Q: What does r2SCAN give for Lu7Y2Pd6Cu (P4mm, No. 99) (remark: the magnetic order is undecided)?
A: The magnetic moment per atom is 0.1 μB per atom.

Q: What does r2SCAN give for GeP3 (R-3m, No. 166)?
A: The magnetic moment per atom is 0.0 μB per atom.

Q: What does r2SCAN give for Zr(HPO4)2 (I4_1cd, No. 110)?
A: The magnetic moment per atom is 0.0 μB per atom.

Task: estimate the r2SCAN+rVV10 result for Tl17O7Br3 (P6_3/mmc, No. 194).
Answer: magnetic moment per atom 0.0 μB per atom

Task: estimate the r2SCAN result for BaZnH4 (F-43m, No. 216).
Answer: magnetic moment per atom 0.0 μB per atom

Q: What does r2SCAN give for Ac3GaN (Pnma)?
A: The magnetic moment per atom is 0.0 μB per atom.

Q: What does r2SCAN give for HfTi3As2 (I4mm)?
A: The magnetic moment per atom is 0.0 μB per atom.

Q: What does r2SCAN give for Pd7Ag4Ge6 (Im-3m, No. 229)?
A: The magnetic moment per atom is 0.0 μB per atom.

Q: What does r2SCAN+rVV10 give for Li4MnZr2Cl12 (Cmmm, No. 65) (remark: the magnetic order is undecided)?
A: The magnetic moment per atom is 0.3 μB per atom.

Task: estimate the r2SCAN+rVV10 result for Zr3PSBr3 (P3m1, No. 156) (remark: the magnetic order is undecided).
Answer: magnetic moment per atom 0.1 μB per atom

Task: estimate the HSE06 result for LiBeSb (P6_3mc, No. 186).
Answer: magnetic moment per atom 0.0 μB per atom

Task: estimate the r2SCAN result for Ca4YO(BO3)3 (Cm, No. 8).
Answer: magnetic moment per atom 0.0 μB per atom